Calculations on Y2CoCu in P4/mmm with PBEsol (remark: not the ground state) yield a density of states within about 0.2 eV of the Fermi level of 0.760 states/eV per atom, a mean Fermi velocity of 4.203 10⁵ m/s, a spin polarisation near the Fermi level of -7.18 %, a shear modulus (Hill average) of 36.22 GPa, a Young's modulus (Hill average) of 94.90 GPa and an elastic constant C11 of 138.8 GPa.
With vdW-DF2, we obtain for Nb3SnS5Se3 in P3m1 (at 1.5 GPa) a density of states within about 0.4 eV of the Fermi level of 0.521 states/eV per atom.
With HSE06, we obtain for Y2Ga4AlInN8 in Amm2 a calculated band gap of 2.42 eV.
With SOGGA, we obtain for Pb3Sn3Se4Te2 in C2/m (+2.25% shear strain between [010] and [001]) a calculated band gap of 0.00 eV.